Task: estimate the MS0 result for the (1 0 0) MgPb6S7 surface [C2/m, monoclinic] (thickness t = 12.9 Å).
Answer: electron affinity 3.09 eV

Q: What does DFT-LDA give for the (0 1 0) K2AgVS4 surface [Fddd, orthorhombic] (thickness t = 16.1 Å)?
A: The electron affinity is 4.21 eV.

Task: estimate the TASK result for the (101) surface of Mg2GeSe4 [I-42m] (15.7 Å film).
Answer: electron affinity 3.84 eV

Q: What does DFT (r2SCAN) give for the (0 0 1) GaMoO4F surface [P4/nmm, tetragonal] (thickness t = 8.0 Å)?
A: The electron affinity is 4.82 eV.

Q: What does hybrid DFT (HSE06) give for the (0 0 1) Na2Li2HfO4 surface [C2/m, monoclinic] (thickness t = 18.4 Å)?
A: The electron affinity is 0.86 eV.

Q: What does DFT (PBEsol) give for the (0 1 0) Cu3Nb2O8 surface [P-1, triclinic] (thickness t = 4.8 Å) (remark: not the ground state)?
A: The electron affinity is 7.43 eV.

Q: What does hybrid DFT (HSE06) give for the (11-20) surface of ZnIn4P4S [R3m] (8.2 Å film)?
A: The electron affinity is 3.70 eV.

Task: estimate the hybrid DFT (HSE06) result for the (1 0 0) Ba2ZnAsSb surface [P2_1/m, monoclinic] (thickness t = 14.9 Å).
Answer: electron affinity 2.33 eV

Task: estimate the hybrid DFT (HSE06) result for a Zn_As center (site 2 of 2) in a sheet of As2S2Se (site fraction 1/8).
Answer: electron affinity 5.43 eV

Q: What does hybrid DFT (HSE06) give for the (11-20) MgCdHg3S5 surface [R3m, rhombohedral] (thickness t = 8.3 Å)?
A: The electron affinity is 4.26 eV.

Task: estimate the HISS result for the (100) surface of CdSe [Pmmn] (6.5 Å film).
Answer: electron affinity 3.94 eV
In experiments on CdSe (wurtzite, P63mc), the electron affinity is 4.95 eV (300 K).

Task: estimate the DFT (r2SCAN) result for the (0 1 0) surface plane of La2Se3 (lanthanum(III) selenide) [P2_1/m, monoclinic] (thickness t = 10.6 Å).
Answer: electron affinity 4.04 eV

Q: What does SOGGA give for the (1 1 0) CaBi2O4 surface [C2/m, monoclinic] (thickness t = 13.3 Å)?
A: The electron affinity is 3.46 eV.

Q: What does DFT (r2SCAN) give for a (100) film of CsAgBr2 (about 10 Å thick, with gold in place of the outermost silver)?
A: The electron affinity is 3.00 eV.

Task: estimate the DFT (PBEsol) result for the (010) surface of Cu2HgSiSeTe3 [Cm] (12.8 Å film) (remark: doubtful: the cells may differ in a second way, such as a distortion that only some of them made, so their differences needn't come from the stated change).
Answer: electron affinity 4.70 eV

Task: estimate the rVV10 result for a sheet of Te2As2S [P-1, triclinic] (1 ML).
Answer: electron affinity 5.09 eV

Q: What does DFT-LDA give for the (0 1 0) BiAs3Se6 surface [P2_1/m, monoclinic] (thickness t = 7.7 Å)?
A: The electron affinity is 4.85 eV.

Q: What does HSE12s give for the (11-20) BaFeO6I surface [P312, trigonal] (thickness t = 5.2 Å) (remark: not the ground state)?
A: The electron affinity is 5.52 eV.

Q: What does PBEsol+D3 give for the (0 1 0) GaBiO4 surface [Cmmm, orthorhombic] (thickness t = 10.1 Å)?
A: The electron affinity is 7.49 eV.

Q: What does DFT (r2SCAN) give for the (0 1 0) Cd4HgSeTe4 surface [Cm, monoclinic] (thickness t = 4.5 Å)?
A: The electron affinity is 3.44 eV.

Task: estimate the hybrid DFT (HSE06) result for the (1 0 0) surface plane of AgInSe2 (silver indium selenide) [Pna2_1, orthorhombic] (thickness t = 14.6 Å).
Answer: electron affinity 4.65 eV

Q: What does BLYP give for the (11-20) GeSi6C surface [R3m, rhombohedral] (thickness t = 3.7 Å)?
A: The electron affinity is 3.91 eV.

Q: What does hybrid DFT (HSE06) give for a (100) film of Mg2TaN3 (approximately 10 Å in thickness, {11-20}-oriented in the parent hexagonal frame, cadmium in place of the outermost magnesium)?
A: The electron affinity is 2.89 eV.

Task: estimate the rVV10 result for a sheet of VSe2 [Cmce] (1 layer).
Answer: electron affinity 5.38 eV